{"compound": "NiAs-type nickel bismuthide", "space_group": "P6_3/mmc", "method": "DFT-r2SCAN", "theoretical density [g/cm3]": 11.55, "E_compound − E_competing phases [meV/atom]": 31, "cohesive energy per atom [eV per atom]": 3.42, "electronic density of states at the Fermi level N(EF) [per eV per atom]": 0.63}
{"compound": "ScTi2PtN", "space_group": "I4/mcm", "method": "DFT-r2SCAN", "theoretical density [g/cm3]": 8.05, "E_compound − E_competing phases [meV/atom]": -33, "cohesive energy per atom [eV per atom]": 6.21, "electronic density of states at the Fermi level N(EF) [per eV per atom]": 0.29}
{"compound": "Sc2SiSe", "space_group": "R-3m", "method": "r2SCAN+rVV10", "theoretical density [g/cm3]": 4.00, "E_compound − E_competing phases [meV/atom]": 61, "cohesive energy per atom [eV per atom]": 5.32, "electronic density of states at the Fermi level N(EF) [per eV per atom]": 0.17}
{"compound": "BeTe (beryllium telluride)", "space_group": "F-43m", "experiment": "density = 5.09 g/cm³ (zincblende, calculated (X-ray) density), cohesive energy = 661 kJ/mol (heats of formation)", "method": "DFT-r2SCAN", "theoretical density [g/cm3]": 5.01, "E_compound − E_competing phases [meV/atom]": -465, "cohesive energy per atom [eV per atom]": 3.50}
{"compound": "CsLuMgTe3", "space_group": "Cmcm", "method": "DFT-r2SCAN", "theoretical density [g/cm3]": 5.28, "E_compound − E_competing phases [meV/atom]": -4, "cohesive energy per atom [eV per atom]": 3.67}
{"compound": "KPd4Se2", "space_group": "Cmmm", "method": "DFT-r2SCAN", "theoretical density [g/cm3]": 7.21, "E_compound − E_competing phases [meV/atom]": 31, "cohesive energy per atom [eV per atom]": 3.68, "electronic density of states at the Fermi level N(EF) [per eV per atom]": 0.72}
{"compound": "RbZn4P3", "space_group": "P4/mmm", "method": "DFT-r2SCAN", "theoretical density [g/cm3]": 4.43, "E_compound − E_competing phases [meV/atom]": -19, "cohesive energy per atom [eV per atom]": 2.50}
{"compound": "Hf2Co3Ni4", "space_group": "Fmmm", "method": "DFT-r2SCAN", "theoretical density [g/cm3]": 11.26, "cohesive energy per atom [eV per atom]": 5.40, "electronic density of states at the Fermi level N(EF) [per eV per atom]": 0.698}
{"compound": "FeRhSb6", "space_group": "C2/m", "method": "r2SCAN+rVV10", "theoretical density [g/cm3]": 7.55, "E_compound − E_competing phases [meV/atom]": 23, "cohesive energy per atom [eV per atom]": 3.64, "electronic density of states at the Fermi level N(EF) [per eV per atom]": 0.05}
{"compound": "Co8Ni24Si32C", "space_group": "Cm", "system": "no spin", "method": "DFT-r2SCAN", "theoretical density [g/cm3]": 6.07, "cohesive energy per atom [eV per atom]": 5.12, "electronic density of states at the Fermi level N(EF) [per eV per atom]": 0.266}
{"compound": "Nb4AlSnC2", "space_group": "P-6m2", "method": "DFT-r2SCAN", "theoretical density [g/cm3]": 7.39, "E_compound − E_competing phases [meV/atom]": 17, "cohesive energy per atom [eV per atom]": 6.50, "electronic density of states at the Fermi level N(EF) [per eV per atom]": 0.45}
{"compound": "CaGeN", "space_group": "P4/nmm", "method": "r2SCAN+rVV10", "theoretical density [g/cm3]": 4.47, "E_compound − E_competing phases [meV/atom]": 26, "cohesive energy per atom [eV per atom]": 4.53, "electronic density of states at the Fermi level N(EF) [per eV per atom]": 0.17}
{"compound": "Sc20Si4NS16", "space_group": "P-4", "system": "no spin", "method": "DFT-r2SCAN", "theoretical density [g/cm3]": 3.41, "cohesive energy per atom [eV per atom]": 5.51, "electronic density of states at the Fermi level N(EF) [per eV per atom]": 0.34}
{"compound": "Sc15MgC8", "space_group": "P3m1", "method": "DFT-r2SCAN", "theoretical density [g/cm3]": 3.06, "E_compound − E_competing phases [meV/atom]": 54, "cohesive energy per atom [eV per atom]": 5.64, "electronic density of states at the Fermi level N(EF) [per eV per atom]": 0.29}
{"compound": "Sc3BO6", "space_group": "Pnma", "method": "DFT-r2SCAN", "theoretical density [g/cm3]": 3.70, "E_compound − E_competing phases [meV/atom]": 32, "cohesive energy per atom [eV per atom]": 7.06}
{"compound": "TbFe8Al4", "space_group": "I4/mmm", "method": "DFT-r2SCAN", "theoretical density [g/cm3]": 6.52, "E_compound − E_competing phases [meV/atom]": 81, "electronic density of states at the Fermi level N(EF) [per eV per atom]": 0.60}
{"compound": "tetragonal iron monosulfide", "experiment": "density = 4.3 g/cm³ (mackinawite, natural mineral, minor Ni, calculated from X-ray cell); FeS (NiAs type, P63/mmc): cohesive energy = 4.14 eV per atom", "method": "r2SCAN+rVV10", "theoretical density [g/cm3]": 3.97, "E_compound − E_competing phases [meV/atom]": -32, "cohesive energy per atom [eV per atom]": 4.53}
{"compound": "V5Se4", "space_group": "I4/m", "system": "no spin", "method": "DFT-r2SCAN", "theoretical density [g/cm3]": 6.20, "cohesive energy per atom [eV per atom]": 4.45, "electronic density of states at the Fermi level N(EF) [per eV per atom]": 0.452}
{"compound": "La5Sb3", "space_group": "P63/mcm", "method": "r2SCAN+rVV10", "theoretical density [g/cm3]": 6.73, "E_compound − E_competing phases [meV/atom]": 12, "cohesive energy per atom [eV per atom]": 4.88, "electronic density of states at the Fermi level N(EF) [per eV per atom]": 0.81}
{"compound": "Sn4TeSe3", "space_group": "Pm", "method": "optB86b-vdW", "theoretical density [g/cm3]": 6.14, "E_compound − E_competing phases [meV/atom]": 15}
{"compound": "LiPdPt6", "space_group": "Fm-3m", "method": "DFT-r2SCAN", "theoretical density [g/cm3]": 18.10, "E_compound − E_competing phases [meV/atom]": -1, "cohesive energy per atom [eV per atom]": 5.23, "electronic density of states at the Fermi level N(EF) [per eV per atom]": 1.05}
{"compound": "LiIrGe4", "space_group": "I4/mcm", "method": "r2SCAN+rVV10", "theoretical density [g/cm3]": 8.68, "E_compound − E_competing phases [meV/atom]": 7, "cohesive energy per atom [eV per atom]": 4.50, "electronic density of states at the Fermi level N(EF) [per eV per atom]": 0.14}
{"compound": "Y2AlH2", "space_group": "Cmcm", "method": "DFT-r2SCAN", "theoretical density [g/cm3]": 3.89, "E_compound − E_competing phases [meV/atom]": 133, "cohesive energy per atom [eV per atom]": 3.84, "electronic density of states at the Fermi level N(EF) [per eV per atom]": 0.27}
{"compound": "Cd8Zn8OSe7S8", "space_group": "P1", "method": "DFT-r2SCAN", "theoretical density [g/cm3]": 5.06, "E_compound − E_competing phases [meV/atom]": 92, "cohesive energy per atom [eV per atom]": 2.83}
{"compound": "Ca7MgSi8Te8O48", "space_group": "P312", "method": "r2SCANh", "theoretical density [g/cm3]": 4.63, "E_compound − E_competing phases [meV/atom]": 21}
{"compound": "SrRh3Sb2", "space_group": "C2/m", "method": "DFT-PBEsol", "theoretical density [g/cm3]": 8.98, "E_compound − E_competing phases [meV/atom]": -4, "electronic density of states at the Fermi level N(EF) [per eV per atom]": 0.52}
{"compound": "AlTeI", "space_group": "Pnnm", "method": "r2SCAN+rVV10", "theoretical density [g/cm3]": 4.33, "E_compound − E_competing phases [meV/atom]": 6, "cohesive energy per atom [eV per atom]": 3.21}
{"compound": "KLi16Tl15Zn16S32", "space_group": "P1", "method": "DFT-r2SCAN", "theoretical density [g/cm3]": 5.29, "E_compound − E_competing phases [meV/atom]": 33, "cohesive energy per atom [eV per atom]": 3.16}
{"compound": "HfTi2N4", "space_group": "Pnma", "method": "DFT-r2SCAN", "theoretical density [g/cm3]": 7.66, "E_compound − E_competing phases [meV/atom]": 76, "cohesive energy per atom [eV per atom]": 6.67}
{"compound": "scheelite-type calcium molybdenum oxide", "space_group": "I4_1/a", "experiment": "density = 4.255 g/cm³ (tetragonal, X-ray density)", "method": "DFT-r2SCAN", "theoretical density [g/cm3]": 4.28, "E_compound − E_competing phases [meV/atom]": -184, "cohesive energy per atom [eV per atom]": 5.92}
{"compound": "LaRhIn2", "space_group": "Cmcm", "method": "DFT-r2SCAN", "theoretical density [g/cm3]": 8.43, "E_compound − E_competing phases [meV/atom]": -47, "cohesive energy per atom [eV per atom]": 4.31, "electronic density of states at the Fermi level N(EF) [per eV per atom]": 0.40}
{"compound": "Sc2MoO6", "space_group": "P4_2/mnm", "method": "DFT-r2SCAN", "theoretical density [g/cm3]": 4.45, "E_compound − E_competing phases [meV/atom]": 50, "cohesive energy per atom [eV per atom]": 6.47}